Crystal & Symmetry & Functional & Energy of formation of the compound per atom of indium at the RPA level [eV] \\
\hline
Pd$_6$In$_5$ & Immm & derived from the RPA on formation and cohesion (on r²SCAN's orbitals) & -1.11 \\